compound	system	theory	remark	initial-state O 1s binding-energy shift (relative to its element's mean in the defect-free film) [eV]	initial-state O 1s binding-energy shift (relative to the same atom without the defect) [eV]
non-crystalline InGaZnO₄	O atom (bonded to 1 In, 1 Ga and 2 Zn; 2.82 Å from the defect) at an O vacancy (charge +2; the missing O was bonded to 2 In and 2 Ga; nearest metals Ga at 2.2 Å, In at 2.3 Å, Ga at 2.3 Å, In at 2.7 Å and Zn at 3.0 Å)	r2SCAN	not checked against measurements; a learned potential made the glass; includes a lasting rearrangement of the glass; without the cell's charged background, about 0.2 eV higher per unit of positive charge; with the core hole its sign may differ	0.55	0.19
a-InGaZnO (In:Ga:Zn = 1:1:2)	O atom (bonded to 2 Ga and 1 Zn; 3.62 Å from the defect) at interstitial H (charge -1; as a hydroxyl; nearest metals Ga at 2.5 Å, Zn at 2.8 Å, In at 2.9 Å, Ga at 3.0 Å and Zn at 3.3 Å)	r2SCAN	not checked against measurements; a learned potential made the glass; metals trap two of the electrons, and in HSE06 such forms are almost never as stable as charge +1; includes a lasting rearrangement of the glass; without the cell's charged background, about 0.2 eV higher per unit of positive charge; with the core hole its sign may differ	0.07	-0.09
amorphous In-Ga-Zn oxide (In:Ga:Zn = 1:3:2)	O atom (bonded to 2 Ga and 1 Zn; 3.35 Å from the defect) at an O vacancy (charge +2; the missing O was bonded to 1 In, 1 Ga and 1 Zn; nearest metals Zn at 2.4 Å, In at 2.9 Å, Ga at 3.2 Å, Ga at 3.3 Å and Ga at 3.4 Å)	r2SCAN	not checked against measurements; a learned potential made the glass; without the cell's charged background, about 0.2 eV higher per unit of positive charge; with the core hole its sign may differ	0.13	-0.09
amorphous ternary oxide containing indium and zinc in a mole ratio of 2 to 1	O atom (bonded to 3 In and 1 Zn; 3.01 Å from the defect) at interstitial H (charge -1; as H on metal; nearest metals In at 1.8 Å, In at 2.1 Å, In at 2.7 Å, Zn at 3.1 Å and Zn at 3.4 Å)	r2SCAN	not checked against measurements; a learned potential made the glass; usually not the lowest form at this charge; without the cell's charged background, about 0.2 eV higher per unit of positive charge; with the core hole its sign may differ	0.51	0.27
amorphous In-Ga-Zn oxide (In:Ga:Zn = 1:2:1)	O atom (bonded to 2 In and 2 Zn; 3.00 Å from the defect) at an O vacancy (charge 0; the missing O was bonded to 3 In and 1 Ga; nearest metals In at 1.3 Å, Ga at 2.0 Å, In at 2.4 Å, In at 2.5 Å and Zn at 3.1 Å)	r2SCAN	not checked against measurements; a learned potential made the glass; with the core hole its sign may differ	0.12	-0.20